compound & space group & case & theory & remark & result \\
\hline
CrTa7 & I4/mmm, no. 139 & - & DFT-HSE06 & - & DOS near E_F (about ±0.2 eV) 1.012 states/eV per atom \\
InScTe2 & R-3m, no. 166 & - & LDA (VWN) & - & DOS near E_F (about ±0.2 eV) 0.239 states/eV per atom; avg. Fermi velocity v_F 2.585 10⁵ m/s \\
TiPtAl2 & P4/mmm & - & DFT-HSE06 & - & DOS near E_F (about ±0.2 eV) 0.266 states/eV per atom; avg. Fermi velocity v_F 5.927 10⁵ m/s \\
Au & - & +1.5% (111) biaxial strain, out-of-plane dimension fixed & rSCAN & - & DOS near E_F (about ±0.2 eV) 0.276 states/eV per atom; avg. Fermi velocity v_F 14.20 10⁵ m/s; half-trace of the in-plane stress tensor (compression negative) 4.116 GPa \\
AlAg7 & Fm-3m, no. 225 & - & DFT-HSE06 & - & DOS near E_F (about ±0.2 eV) 0.141 states/eV per atom \\
Pd3Rh & Pmmn, no. 59 & - & MS-B86bl & - & DOS near E_F (about ±0.2 eV) 2.161 states/eV per atom; highest spin moment of any atom 0.001 μB \\
Pd3Rh2 & R-3m, no. 166 & under uniaxial strain of +1.6% in the [1-100] direction, other dimensions fixed & WC & - & DOS near E_F (about ±0.2 eV) 1.718 states/eV per atom \\
NiPb3N2O & P4/mmm, no. 123 & - & DFT-PBEsol & - & DOS near E_F (about ±0.2 eV) 0.560 states/eV per atom; spin polarisation in the vicinity of the Fermi level -17.81 %; highest spin moment of any atom 0.287 μB \\
NiAs-type ZrTe & - & - & DFT-r2SCAN & - & DOS near E_F (about ±0.2 eV) 0.360 states/eV per atom; G_VRH 58.50 GPa; E_Hill 146.6 GPa; E − E(P-6m2) 82.98 meV/atom; Poisson's ratio (Hill) 0.253; polycrystalline longitudinal sound velocity 4.845 km/s \\
CaPtGa6 & P4/mmm & +1% biaxial strain in the (001) plane, other dimensions held & DFT-r2SCAN & - & DOS near E_F (about ±0.2 eV) 0.261 states/eV per atom \\
Co2V3 & P4/mmm, no. 123 & lattice fixed to that of V3Ru2 & DFT-PBEsol & - & DOS near E_F (about ±0.2 eV) 1.152 states/eV per atom; spin polarisation in the vicinity of the Fermi level 54.54 %; highest spin moment of any atom 1.397 μB \\
Fe7Co & Fm-3m, no. 225 & - & DFT-PBEsol & doubtful & DOS near E_F (about ±0.2 eV) 1.508 states/eV per atom; spin polarisation in the vicinity of the Fermi level -4.25 %; highest spin moment of any atom 1.556 μB \\
Ta3HfN4 & C2/m, no. 12 & - & DFT-PBEsol & - & DOS near E_F (about ±0.2 eV) 0.308 states/eV per atom \\
TiHfGe & P-62m, no. 189 & under uniaxial strain of +2% in the [11-20] direction & DFT (LDA) & - & DOS near E_F (about ±0.2 eV) 0.510 states/eV per atom \\
Nb5CN4 & R-3m, no. 166 & pressure: 15 GPa & DFT (LDA) & - & DOS near E_F (about ±0.2 eV) 0.409 states/eV per atom \\
CuNi5 & P-6m2, no. 187 & (0001)-plane biaxial strain: -1.5% & DFT (LDA) & - & DOS near E_F (about ±0.2 eV) 1.566 states/eV per atom; spin polarisation in the vicinity of the Fermi level -73.35 %; highest spin moment of any atom 0.605 μB; magnetocrystalline anisotropy K per atom (K > 0 for an easy axis) -0.046 meV/atom; magnetocrystalline anisotropy energy density (positive for an easy axis) -0.746 MJ/m³; orbital magnetic moment of the most magnetic element 0.039 μB \\
HfNi4Zn & F-43m & - & DFT-r2SCAN & - & DOS near E_F (about ±0.2 eV) 0.659 states/eV per atom \\
Re5FeCo4 & P4/mmm & - & DFT-PBEsol & doubtful & DOS near E_F (about ±0.2 eV) 1.344 states/eV per atom; spin polarisation in the vicinity of the Fermi level -12.81 %; highest spin moment of any atom 1.715 μB \\
V2FeS6 & C2/m, no. 12 & - & r2SCAN+D3(BJ) & doubtful & DOS near E_F (about ±0.2 eV) 0.309 states/eV per atom \\
RuKO3 & Pm-3m, no. 221 & - & DFT-HSE06 & - & DOS near E_F (about ±0.2 eV) 0.581 states/eV per atom; G_VRH 93.16 GPa; E_Hill 242.3 GPa; elastic stiffness constant C11 299.9 GPa; elastic stiffness constant C12 153.4 GPa; elastic stiffness constant C44 109.4 GPa \\
Ni2Mo5 & C2/m, no. 12 & pressure: 6 GPa & DFT-HSE06 & - & DOS near E_F (about ±0.2 eV) 0.525 states/eV per atom \\
Pt2VGe & I4/mmm, no. 139 & - & OFR2 & not the ground state & DOS near E_F (about ±0.2 eV) 0.575 states/eV per atom; avg. Fermi velocity v_F 4.587 10⁵ m/s; spin polarisation in the vicinity of the Fermi level 6.12 %; highest spin moment of any atom 1.268 μB \\
BiBa3As4 & Immm, no. 71 & under uniaxial strain of +2.25% in the [001] direction & HISS & doubtful & DOS near E_F (about ±0.2 eV) 0.184 states/eV per atom \\
CuAg4Co3 & P2/m, no. 10 & (001)-plane biaxial strain: +1.5% & MS0 & - & DOS near E_F (about ±0.2 eV) 0.382 states/eV per atom; spin polarisation in the vicinity of the Fermi level -33.64 %; highest spin moment of any atom 2.155 μB \\